First-principles data

At the a mean-field microkinetic model on optB88-vdW//rev-vdW-DF2 (worse than guessing on published processes) level, thermal ALD of Al3Sc on Al/Sc-terminated Al3Sc(111) from Sc(MeCp)3, then Al(CH3CH(CH2)CH3)3 (doses: 10 Pa for 2 s then 100 Pa for 10 s, with 5 s purges) (remark: this model missed its lab check; growth from the precursor alone may be false; the precursor already loosens a ligand as it lands; the model has no sink for the precursor's carbon, so any that stays limits growth; no growth of Al3Sc, with solid C favoured; that may be false, as this functional puts deposition too far uphill; the precursor alone deposits more if its residues can form a compound) shows a net Al deposition per ALD cycle at 400 °C of 0.00 atoms/nm² and a net Sc deposition per ALD cycle at 400 °C of 0.00 atoms/nm².